Simulation summary

Q: What does hybrid DFT (HSE06) give for the (100) surface of Cs2MoOF5 (I4mm) (6.4 Å film)?
A: The maximum atom-resolved spin moment is 0.533 μB.